Simulation summary

Within r²SCAN+U, F$_{15}$Fe$_{5}$K$_{3}$ in #55 is found to have an average Bader volume of K of 19.0 Å3, an average Bader volume of Fe of 8.6 Å3 and an average Bader volume of F of 14.7 Å3.
ScMoB3 in Cmcm was studied in r2SCAN meta-GGA, where its average Bader volume of Sc equals 8.7 Å3, its average Bader volume of Mo equals 13.4 Å3 and its average Bader volume of B equals 9.2 Å3.
Within r²SCAN+rVV10, Fr$_{2}$MgSe$_{2}$ in #72 is found to have an average Bader volume of Fr of 45.0 Å3, an average Bader volume of Mg of 6.6 Å3 and an average Bader volume of Se of 46.5 Å3.
Within r2SCAN meta-GGA, Ca$_{3}$In$_{7}$Pt$_{4}$ in #12 is found to have an average Bader volume of Ca of 14.4 Å3, an average Bader volume of Pt of 28.9 Å3 and an average Bader volume of In of 22.1 Å3.
Cs$_{2}$S$_{2}$O$_{3}$·H$_{2}$O in #12 was studied in r2SCAN meta-GGA, where its average Bader volume of Cs equals 35.4 Å3, its average Bader volume of H equals 2.4 Å3, its average Bader volume of S equals 17.8 Å3 and its average Bader volume of O equals 18.2 Å3.
zinc blende cobalt mononitride was studied in r2SCAN meta-GGA, where its average Bader volume of Co equals 9.0 Å3 and its average Bader volume of N equals 10.2 Å3.
Within r2SCAN meta-GGA, As$_{2}$Ca$_{2}$Pd$_{5}$ in #123 is found to have an average Bader volume of Ca of 12.7 Å3, an average Bader volume of Pd of 19.7 Å3 and an average Bader volume of As of 19.1 Å3.
Cm3SbO7 in Cmcm was studied in r2SCAN meta-GGA, where its average Bader volume of Cm equals 17.2 Å3, its average Bader volume of Sb equals 9.2 Å3 and its average Bader volume of O equals 13.8 Å3.
tetragonal La2CoO4 in I4/mmm was studied in r²SCAN+U, where its average Bader volume of La equals 18.2 Å3, its average Bader volume of Co equals 8.2 Å3 and its average Bader volume of O equals 12.8 Å3.
As$_{3}$Ca$_{5}$F in #140 was studied in r2SCAN meta-GGA, where its average Bader volume of Ca equals 14.6 Å3, its average Bader volume of As equals 42.4 Å3 and its average Bader volume of F equals 14.9 Å3.
Ir$_{4}$PdTa$_{5}$ in #123 was studied in r2SCAN meta-GGA, where its average Bader volume of Ta equals 13.2 Å3, its average Bader volume of Ir equals 18.7 Å3 and its average Bader volume of Pd equals 18.1 Å3.
AuHf$_{2}$Pt$_{2}$ in #127 was studied in r2SCAN meta-GGA, where its average Bader volume of Hf equals 12.8 Å3, its average Bader volume of Pt equals 22.0 Å3 and its average Bader volume of Au equals 22.9 Å3.
Within r2SCAN meta-GGA, AmFr$_{5}$O$_{6}$ in #12 is found to have an average Bader volume of Fr of 38.0 Å3, an average Bader volume of Am of 13.3 Å3 and an average Bader volume of O of 16.4 Å3.
Within r2SCAN meta-GGA, SnTi$_{6}$Zn in #200 is found to have an average Bader volume of Ti of 14.4 Å3, an average Bader volume of Zn of 22.4 Å3 and an average Bader volume of Sn of 27.7 Å3.
AgBa$_{4}$N in #14 was studied in r2SCAN meta-GGA, where its average Bader volume of Ba equals 46.8 Å3, its average Bader volume of Ag equals 46.9 Å3 and its average Bader volume of N equals 23.7 Å3.
Within r²SCAN+rVV10, Na2ScGaBr6 in R3 is found to have an average Bader volume of Na of 9.6 Å3, an average Bader volume of Sc of 10.5 Å3, an average Bader volume of Ga of 23.8 Å3 and an average Bader volume of Br of 39.9 Å3.
Within r2SCAN meta-GGA, Ge$_{6}$V$_{6}$Zr in #191 is found to have an average Bader volume of Zr of 14.6 Å3, an average Bader volume of V of 11.0 Å3 and an average Bader volume of Ge of 18.8 Å3.
La2CuHfS5 in Cmc21 was studied in r2SCAN meta-GGA, where its average Bader volume of La equals 20.5 Å3, its average Bader volume of Cu equals 12.5 Å3, its average Bader volume of Hf equals 13.0 Å3 and its average Bader volume of S equals 24.5 Å3.
Within r2SCAN meta-GGA, Al$_{19}$AuLa$_{5}$ in #107 is found to have an average Bader volume of La of 23.8 Å3, an average Bader volume of Au of 35.2 Å3 and an average Bader volume of Al of 19.7 Å3.
δ-zirconium dihydride in #225 was studied in r2SCAN meta-GGA, where its average Bader volume of Zr equals 14.2 Å3 and its average Bader volume of H equals 6.7 Å3.
LiNpS$_{2}$ in #141 was studied in r2SCAN meta-GGA, where its average Bader volume of Li equals 4.2 Å3, its average Bader volume of Np equals 20.6 Å3 and its average Bader volume of S equals 32.0 Å3.
C$_{38}$H$_{38}$O$_{4}$ in #2 was studied in r²SCAN+rVV10, where its average Bader volume of C equals 10.4 Å3, its average Bader volume of H equals 6.3 Å3 and its average Bader volume of O equals 15.7 Å3.
Within r2SCAN meta-GGA, IrMg$_{3}$Rh$_{2}$Sn$_{3}$ in #189 is found to have an average Bader volume of Mg of 5.5 Å3, an average Bader volume of Rh of 22.9 Å3, an average Bader volume of Ir of 28.9 Å3 and an average Bader volume of Sn of 22.4 Å3.
AuGeTe in #1 was studied in r²SCAN+rVV10, where its average Bader volume of Au equals 27.6 Å3, its average Bader volume of Ge equals 19.8 Å3 and its average Bader volume of Te equals 32.6 Å3.
Within r²SCAN+U, Mg$_{30}$NiO$_{32}$Ti in #123 is found to have an average Bader volume of Mg of 4.5 Å3, an average Bader volume of Ni of 10.7 Å3, an average Bader volume of Ti of 7.8 Å3 and an average Bader volume of O of 14.0 Å3.
I$_{4}$NaPa in #12 was studied in r²SCAN+rVV10, where its average Bader volume of Na equals 9.8 Å3, its average Bader volume of Pa equals 24.8 Å3 and its average Bader volume of I equals 50.3 Å3.
AgSbSr in #189 was studied in r²SCAN+rVV10, where its average Bader volume of Sr equals 19.6 Å3, its average Bader volume of Ag equals 24.3 Å3 and its average Bader volume of Sb equals 36.7 Å3.
C$_{2}$GaNb$_{4}$S in #187 was studied in r2SCAN meta-GGA, where its average Bader volume of Nb equals 12.9 Å3, its average Bader volume of Ga equals 20.1 Å3, its average Bader volume of C equals 11.4 Å3 and its average Bader volume of S equals 18.2 Å3.
Within r²SCAN+U+rVV10, Cl$_{9}$CsMn$_{4}$ in #88 is found to have an average Bader volume of Cs of 37.9 Å3, an average Bader volume of Mn of 11.2 Å3 and an average Bader volume of Cl of 29.2 Å3.
As$_{4}$Cs$_{7}$Ta in #31 was studied in r²SCAN+rVV10, where its average Bader volume of Cs equals 39.5 Å3, its average Bader volume of Ta equals 18.5 Å3 and its average Bader volume of As equals 45.3 Å3.
Li2TlBr3 in P-4m2 was studied in r²SCAN+rVV10, where its average Bader volume of Li equals 3.8 Å3, its average Bader volume of Tl equals 30.1 Å3 and its average Bader volume of Br equals 40.6 Å3.
Ag4Zn4Al in I4/mmm was studied in r2SCAN meta-GGA, where its average Bader volume of Ag equals 18.3 Å3, its average Bader volume of Zn equals 14.0 Å3 and its average Bader volume of Al equals 10.5 Å3.